{"compound": "CaCd3Cl8", "space_group": "R-3m, no. 166", "method": "r2SCAN+rVV10", "closest Cd–Cl contact distance [Å]": 2.64, "closest Ca–Cl contact distance [Å]": 2.72}
{"compound": "Ti4GaAlC2", "space_group": "P-6m2, no. 187", "method": "r²SCAN", "closest Ti–C contact distance [Å]": 2.10, "closest Ti–Ga contact distance [Å]": 2.83, "closest Ti–Al contact distance [Å]": 2.89}
{"compound": "Rb3Ca2CdF9", "space_group": "P-3m1, no. 164", "method": "r²SCAN", "closest Cd–F contact distance [Å]": 2.21, "closest Ca–F contact distance [Å]": 2.22, "closest Rb–F contact distance [Å]": 3.11}
{"compound": "Ga2PoSe4", "space_group": "I4/m, no. 87", "method": "r2SCAN+rVV10", "closest Ga–Se contact distance [Å]": 2.43, "closest Po–Se contact distance [Å]": 2.89}
{"compound": "Ti5NbMn6", "space_group": "Immm, no. 71", "method": "r²SCAN", "closest Ti–Mn contact distance [Å]": 2.58, "closest Nb–Mn contact distance [Å]": 2.61}
{"compound": "RbCu4Br7", "space_group": "Pmn2_1, no. 31", "method": "r2SCAN+rVV10", "closest Cu–Br contact distance [Å]": 2.36, "closest Rb–Br contact distance [Å]": 3.62}
{"compound": "Sr3In2Si2", "space_group": "Immm, no. 71", "method": "r²SCAN", "closest In–Si contact distance [Å]": 2.65, "closest Sr–Si contact distance [Å]": 3.32, "closest Sr–In contact distance [Å]": 3.37}
{"compound": "NaBaGaSe3", "space_group": "Pnma, no. 62", "method": "r2SCAN+rVV10", "closest Ga–Se contact distance [Å]": 2.35, "closest Na–Se contact distance [Å]": 2.83, "closest Ba–Se contact distance [Å]": 3.29}
{"compound": "TiTaMn2Ir2Al2", "space_group": "P-4m2, no. 115", "method": "r²SCAN", "closest Ir–Al contact distance [Å]": 2.60, "closest Ti–Ir contact distance [Å]": 2.60, "closest Mn–Al contact distance [Å]": 2.61, "closest Ti–Mn contact distance [Å]": 2.61, "closest Ta–Mn contact distance [Å]": 2.62}
{"compound": "Sc5Sn3S", "space_group": "P6_3/mcm, no. 193", "method": "r²SCAN", "closest Sc–S contact distance [Å]": 2.59, "closest Sc–Sn contact distance [Å]": 2.97}
{"compound": "ScAu2Al4", "space_group": "Pnma", "method": "r²SCAN", "closest Au–Al contact distance [Å]": 2.56, "closest Sc–Al contact distance [Å]": 2.94}
{"compound": "Rh2B", "space_group": "Fdd2, no. 43", "method": "r²SCAN", "closest Rh–B contact distance [Å]": 2.09}
{"compound": "CaMg4Sn5", "space_group": "P4/mmm, no. 123", "method": "r²SCAN", "closest Mg–Sn contact distance [Å]": 3.12, "closest Ca–Sn contact distance [Å]": 3.38}
{"compound": "Li2PdP4O12", "space_group": "P-1, no. 2", "method": "r²SCAN", "closest P–O contact distance [Å]": 1.46, "closest Li–O contact distance [Å]": 1.94, "closest Pd–O contact distance [Å]": 2.01}
{"compound": "Bi2SeSI2", "space_group": "Pm, no. 6", "method": "r2SCAN+rVV10", "closest Bi–S contact distance [Å]": 2.67, "closest Bi–Se contact distance [Å]": 2.80, "closest Bi–I contact distance [Å]": 3.23}
{"compound": "Rb2Sn2SbAs", "space_group": "P3m1, no. 156", "method": "r2SCAN+rVV10", "closest Sn–As contact distance [Å]": 2.78, "closest Sn–Sb contact distance [Å]": 2.87, "closest Rb–As contact distance [Å]": 3.43, "closest Rb–Sb contact distance [Å]": 3.62}
{"compound": "ThRh2Ga", "space_group": "P6_3/mmc, no. 194", "method": "r²SCAN", "closest Rh–Ga contact distance [Å]": 2.61, "closest Th–Rh contact distance [Å]": 2.96}
{"compound": "Cu2AsO4", "space_group": "P-1, no. 2", "method": "r2SCAN+U", "closest As–O contact distance [Å]": 1.65, "closest Cu–O contact distance [Å]": 1.86}
{"compound": "Mg5Cu6Zn", "space_group": "Immm, no. 71", "method": "r²SCAN", "closest Cu–Zn contact distance [Å]": 2.51, "closest Mg–Cu contact distance [Å]": 2.63}
{"compound": "Cu5Zn4", "space_group": "I4/mmm, no. 139", "method": "r²SCAN", "Cu–Cu nearest-neighbor distance [Å]": 2.57, "closest Cu–Zn contact distance [Å]": 2.58}
{"compound": "Ca3Ni4As4", "space_group": "Immm, no. 71", "method": "r²SCAN", "closest Ni–As contact distance [Å]": 2.25, "closest Ca–As contact distance [Å]": 3.01, "closest Ca–Ni contact distance [Å]": 3.09}
{"compound": "NbFeIr", "space_group": "Imma, no. 74", "method": "r²SCAN", "Fe–Fe nearest-neighbor distance [Å]": 2.41, "closest Fe–Ir contact distance [Å]": 2.50, "closest Nb–Fe contact distance [Å]": 2.84}
{"compound": "SrSnSb2", "space_group": "I4/mcm, no. 140", "method": "r2SCAN+rVV10", "closest Sn–Sb contact distance [Å]": 2.88, "closest Sr–Sb contact distance [Å]": 3.51}
{"compound": "CaYAgTe3", "space_group": "P2_1/m, no. 11", "method": "r2SCAN+rVV10", "closest Ag–Te contact distance [Å]": 2.79, "closest Y–Te contact distance [Å]": 3.06, "closest Ca–Te contact distance [Å]": 3.22}